Calculated properties

DD-PBE0 predicts that self-trapped holes (peroxide, charge state +2) in amorphous In-Zn-O (In:Zn = 2:1) (localized within a few Å of an O site at the valence band maximum, originally coordinated by two Zn (1.88, 1.90 Å) and one In (2.05 Å)) (remark: a learned potential made the glass; not checked against measurements, and a related check on crystals missed; one site in one model) has a trap depth E$_{c}$ − E$_{t}$ (0/2+) of 1.33 eV and a trap level E$_{t}$ − E$_{v}$ (0/2+) of 1.21 eV. HISS gives an O vacancy holding two H in amorphous InGaZnO4 (cooled at 3 K/ps) (mean over sites) (remark: a learned potential made the glass; not checked against measurements) a trap depth E$_{c}$ − E$_{t}$ (0/2+) of -0.11 eV and a (+2/0) charge transition level below the conduction band minimum, after any downhill hop in each charge state of -0.07 eV. DD-PBE0 gives F on O's site in amorphous In-Ga oxide (In:Ga = 2:1) (at an O site originally bonded to Ga at 1.84 Å, In at 2.11 Å, In at 2.20 Å) (remark: a learned potential made the glass; not checked against measurements; one site in one model) a trap depth E$_{c}$ − E$_{t}$ (1-/1+) of -0.64 eV. HSE06 (relaxed in HSE06) gives F on O's site in amorphous In-Ga-Zn oxide (In:Ga:Zn = 1:3:2) (at an O site originally bonded to Ga at 1.87 Å, Ga at 1.87 Å, Ga at 1.88 Å) (remark: a learned potential made the glass; not checked against measurements; one site in one model) a trap depth E$_{c}$ − E$_{t}$ (1-/1+) of -0.52 eV. DFT (r2SCAN) gives Cl_O in amorphous In-Ga-Zn-O (In:Ga:Zn = 3:2:1) (O site, original bond lengths Ga–O 1.88 Å, Zn–O 1.98 Å, In–O 2.36 and 2.58 Å) (remark: a learned potential made the glass; not checked against measurements; one site in one model; in a larger cell the conduction band may take its electrons; includes a lasting rearrangement of the glass) a trap depth E$_{c}$ − E$_{t}$ (1-/1+) of -0.98 eV. HISS gives O interstitial in 5:1:3 (In:Ga:Zn) amorphous In-Ga-Zn oxide (at a site where it rests at charge 0 as a peroxide ion, with O bonded to Ga at 1.92 Å, In at 2.46 Å, In at 2.61 Å, and O bonded to Zn at 2.11 Å, In at 2.15 Å) (remark: a learned potential made the glass; not checked against measurements, and a related check on crystals missed; one site in one model) a trap depth E$_{c}$ − E$_{t}$ (2-/0) of 1.16 eV and a trap level E$_{t}$ − E$_{v}$ (2-/0) of 1.80 eV. HISS predicts that F_O in amorphous In-Ga-Zn-O (In:Ga:Zn = 2:1:1) (per-site values, averaged) (remark: a learned potential made the glass; not checked against measurements; some sites trap no further electrons; some of its traps are shallow in r2SCAN, and may ionise in a larger cell) has a trap depth E$_{c}$ − E$_{t}$ (1-/1+) of -0.59 eV. hybrid DFT (HSE06) predicts that interstitial oxygen in amorphous indium gallium oxide (In:Ga = 1:5) (where, in charge state 0, a peroxide bond joins an O lying 2.00 and 2.02 Å from two Ga atoms to an O lying 1.86 Å from Ga and 2.52 Å from In) (remark: a learned potential made the glass; not checked against measurements, and a related check on crystals missed; the RPA puts such levels lower in energy; one site in one model) has a trap depth E$_{c}$ − E$_{t}$ (2-/0) of 1.22 eV. DD-PBE0 gives N_O in amorphous In-Ga-Zn-O (In:Ga:Zn = 1:2:1) (O site originally coordinated by Ga (1.84 Å), Zn (1.92 Å) and In (2.10 Å)) (remark: a learned potential made the glass; not checked against measurements, and a related check on crystals missed; one site in one model; includes a lasting rearrangement of the glass) a trap depth E$_{c}$ − E$_{t}$ (1-/1+) of 1.55 eV and a trap level E$_{t}$ − E$_{v}$ (1-/1+) of 2.33 eV. DFT (r2SCAN) predicts that interstitial hydrogen in amorphous indium zinc oxide (In:Zn = 1:2) (156-atom supercell, sample 5) (remark: a learned potential made the glass; not checked against measurements; the RPA puts such levels lower in energy) has a charge transition level ε(+1/-1) below the CBM using the lowest-energy site of each charge state (-1 state restricted to the hydride) of -1.33 eV. DFT (r2SCAN) gives H interstitial in 10:1:1 (In:Ga:Zn) amorphous In-Ga-Zn oxide (177-atom supercell, sample 2) (remark: a learned potential made the glass; not checked against measurements; the RPA puts such levels lower in energy) a charge transition level ε(+1/-1) below the CBM using the lowest-energy site of each charge state (-1 state restricted to the hydride) of -1.38 eV and a CTL (+1/-1) depth from the CBM, most stable site at each charge of -1.38 eV. rev-vdW-DF2 predicts that Ag on B's site in free-standing monolayer h-BN (remark: the conduction band edge is a weakly bound state; such values missed their lab check) has a trap depth E$_{c}$ − E$_{t}$ (1-/0) of 1.93 eV and a trap depth E$_{c}$ − E$_{t}$ (2-/1-) of -0.64 eV.